Simulation summary

The O–Fe complex (O_N–Fe_Ga) in gallium(III) nitride (charge +1, spin 5/2, about Cs symmetry, nucleus: Ga with 4 N at 1.94 to 1.96 Å, 3.17 Å from the atom with the most spin, mean of 2 alike) was studied in HSE06 hybrid DFT (remark: the isotropic part lacks core polarization), where its gallium-69 hyperfine parameter along the principal axis of weakest coupling equals 3.74 MHz, its ⁶⁹Ga principal hyperfine coupling constant (second largest in magnitude) equals 4.45 MHz and its ⁶⁹Ga principal hyperfine coupling constant (largest in magnitude) equals 7.22 MHz.